DFT results

We ran HSE06 ΔSCF on r2SCAN geometries on the N–H complex (N_O–Hᵢ) in InGaZnO₄ [P2/m] (Ga and Zn ordered in rows, charge 0, on the O site with 2 Ga at 1.90 Å and 2 Zn at 1.99 to 2.34 Å, atom: N with 1 H at 1.02 Å, 2 Ga at 1.92 Å and 1 Zn at 2.01 Å, part of the defect) (remark: such values missed their lab check) and found that its N 1s core-level shift with respect to N_O in the -1 charge state is 1.71 eV.
We ran optB88-vdW//r2SCAN+rVV10 on the reaction [C2H3O2]* + Ru(chd)(CO)3 → [C2H3O2]Ru(chd)(CO)2* + CO (Ru(chd)(CO)3 = tricarbonyl(1,3-cyclohexadiene)ruthenium) at a full inhibitor layer of acetic acid (bound by AcOH + OH* → C2H3O2* + H2O; 3.4 per nm²), less one molecule per cell, on amorphous SiO₂ surface with an OH density of 4.1 nm⁻² (1.45 nm² supercell) (remark: not checked against measurements; one patch of a glass that a learned potential made; the slab has a lower form) and found that its reaction energy from the separated reactants to the adsorbed products is 0.42 eV and its overall reaction energy, separated reactants to separated products is 0.75 eV.
We ran RPBE//rev-vdW-DF2 on the loss of one H atom from adsorbed CH₃ to the Ru(101̄5) surface, leaving CH₂* and H* (remark: not checked against measurements) and found that its reaction energy at infinite separation of the adsorbed species is 0.06 eV.
We ran harmonic transition-state theory on optB88-vdW//rev-vdW-DF2 on the elementary step Al(CH₃)ClF* → Al(CH₃)F* + Cl* at the Al/Rh-terminated (110) surface of RhAl (remark: the same calculation in rev-vdW-DF2 missed its lab check on barriers) and found that its base-10 logarithm of the forward reaction rate constant in s⁻¹ at 200 °C is 10.6, its base-10 logarithm of the forward reaction rate constant in s⁻¹ at 300 °C is 10.9, its base-10 logarithm of the forward reaction rate constant in s⁻¹ at 400 °C is 11.2, its base-10 logarithm of the per-site reverse rate constant in s⁻¹ at 300 °C and unit coverages is 10.5 and its base-10 logarithm of the reactive sticking coefficient at 300 °C is 0.0.
We ran r2SCAN+rVV10 on a gain peak (mostly the antisymmetric C-H stretch of CH3 bonded to Si) in the infrared difference spectrum (after less before, reacting groups only, field normal to the surface, 20 cm-1 line width) of the step O-H* + SiMe3Cl → O-SiMe3* + HCl on (1̄11) facet of monoclinic HfO₂ hydroxylated to 2.3 terminal and 2.3 bridging OH sites per nm² (cell area 1.3 nm²) (remark: not checked against measurements; the product may have lower forms) and found that its increase in IIR per cell, reported as one line of the same peak amplitude is 13 km/mol.
When the reaction HCOOH → CHO2* + H* (by C-H scission) on bare Mo(110) (1.12 nm² cell) is calculated with RPBE//r2SCAN+rVV10 (remark: not checked against measurements), the reaction energy from the separated reactants to the adsorbed products is -1.14 eV.
When the dissociation step Mo(NH₂)I(ad) → MoI(ad) + NH₂(ad) on β-Mo₂N(001) with mixed Mo/N termination is calculated with r2SCAN+rVV10//rev-vdW-DF2 (remark: this method puts whole depositions too far uphill; the program warned about an electronic state), the reaction energy at infinite separation of the adsorbed species is 0.75 eV.
When the gas-phase dissociative electron attachment e⁻ + Si(NMe2)3(OH) → Si(NMe2)3 + OH⁻ is calculated with r2SCAN-D4//ωB97X-D3(BJ) (remark: not checked against measurements), the thermodynamic threshold (T = 0 K) is 3.83 eV.
We ran scalar-relativistic LDA on an isolated Se⁰–Xe⁰ atom pair (lowest electronic state found, relative to the separated-atom limit) (remark: not checked against measurements) and found that its interatomic potential at 2.2 Å is 0.711 eV, its interatomic potential at 2.4 Å is -0.023 eV, its interatomic potential at 2.6 Å is -0.096 eV, its interatomic potential at 2.8 Å is 0.017 eV, its interatomic potential at 3 Å is -0.142 eV and its interatomic potential at 3.25 Å is -0.184 eV.
We ran r2SCAN on HSE06 geometries on an Al self-interstitial (Alᵢ) in corundum (Al₂O₃) (charge 0, spin 1/2, about C3 symmetry, nucleus: O with 4 Al at 1.83 to 2.02 Å, 3.67 Å from the atom with the most spin, mean of 3 alike) (remark: the state is in doubt; in a test radical the isotropic part was over 25% off the all-electron value) and found that its ¹⁷O hyperfine coupling (Axx + Ayy + Azz)/3 is -4.83 MHz and its ¹⁷O dipolar hyperfine coupling T (A∥ = a_iso + 2T) is -0.41 MHz.
When the reaction Ag* + Cl* + Hacac(g) → Ag vacancy + Ag(acac)(g) + HCl(g) at a top Ag atom (originally bonded to 4 Cl) on AgCl(100) slab (1.81 nm² surface cell) is calculated with rev-vdW-DF2//r2SCAN+rVV10 (remark: r2SCAN+rVV10 missed its lab check on which materials etch; the whole slab distorted, so it may not be the real surface), the overall ΔE per removed atom is 3.11 eV.
When the gas-phase reaction Ti(N(CH3)2)2Cl2 → TiH(N(CH3)2)Cl2 + CH3NCH2 is calculated with CCSD(T)//PBE0-D3(BJ) (remark: the same calculation in ωB97M-V missed its lab check on main-group barriers; the saddle lies below the separated products), the ΔH‡_298 (single step) is 202.5 kJ mol⁻¹.